DFT results

PBEsol predicts that the antipolar Pbca phase of HfO2 (stress-free) (remark: not checked against measurements) has an energy above the polar orthorhombic phase (Pca2_1) of -16.7 meV per formula unit.